Q: What does r²SCAN+SOC give for hexagonal Mo3CrN4 [P-6m2] (+1.6% biaxial strain in the (0001) plane, other dimensions held)?
A: The calculated band gap is 0.00 eV.

Task: estimate the DFT (PBE) result for orthorhombic BaScInSi2 [Cmmm] (-1.2% biaxial strain in the (001) plane).
Answer: longest distance from Sc to its first shell of neighbours 2.885 Å and strain normal to the (001) plane 1.428 %

Q: What does DFT-LDA give for monoclinic InGa2AlO6 [Cm] (+3% uniaxial strain along [010]) (remark: doubtful: it includes the strain energy of another functional's geometry)?
A: The energy relative to the unstrained cell is 9.711 meV/atom.

Task: estimate the PW91 result for Zr2CTl MAX phase (on the lattice of Zr2CSn).
Answer: density of states within about 0.2 eV of the Fermi level 0.315 states/eV per atom

Q: What does DFT (PBE) give for orthorhombic PdNiAg2 [Pmmm] (+1.6% biaxial strain in the (010) plane)?
A: The lattice constant a is 2.845 Å, the lattice constant b is 3.840 Å, the lattice constant c is 5.682 Å, the density is 10.19 g/cm³, the mean distance to the nearest neighbour is 2.756 Å and the shortest distance from Ag to its first shell of neighbours is 2.732 Å.

Q: What does PET-OMat-S (machine-learned potential) give for Hf2ZrTi2N5 [I4/mmm] (-1.5% biaxial strain in the (001) plane)?
A: The volume is 10.8 Å³ per atom.

Task: estimate the PET-MAD-S 1.6 (machine-learned potential) result for rhombohedral In2Ga3As5 [R3m].
Answer: volume 25.1 Å³ per atom

Q: What does DFT (PBEsol) give for cubic Rb2LiMoF6 [Fm-3m] (on the lattice of Cs2LiMoF6)?
A: The largest spin moment on one atom is 2.510 μB.

Task: estimate the SevenNet-l3i5 (machine-learned potential) result for Cu3Zn2S5 [I4/mmm] (remark: without LO-TO splitting).
Answer: highest zone-center phonon frequency 225 cm⁻¹

Q: What does r2SCAN meta-GGA give for orthorhombic CaPbPBr [Pmm2] (remark: without LO-TO splitting)?
A: The highest zone-center phonon frequency is 301 cm⁻¹.

Q: What does MACE-MPA-0 (machine-learned potential) give for monoclinic Sn2Pb3SSe4 [Cm]?
A: The formation energy is -0.51 eV per atom.

Q: What does DFT (PBE) give for tetragonal CsRbGe2Cl6 [P4/mmm]?
A: The hole mass (harmonic mean over directions) is 0.065 m_e.